DFT results

compound & symmetry & system & theory & result \\
\hline
Cs$_2$VBr$_6$ & No. 225 & substitutional Sb impurity at the vanadium site, 1 out of 4 & HLE16 & total magnetic moment per cell 3.997 μB; largest atomic spin magnetic moment 2.097 μB \\
KCuSe(11$\bar{2}$0) & No. 194 & thickness t = 4.1 Å & HSE12s & theoretical E$_g$ (direct) 2.732 eV \\
KNa2P & Pmmn & (100) surface, 19.6 Å film & HSE06 & surface energy per unit area 0.47 J m⁻² \\
Ba6PtAu2P & R3 & neutral Au-on-P antisite, 40-atom cell, from the pure elements & MACE-MPA-0 (machine-learned potential) & ΔE$_f$ 0.42 eV \\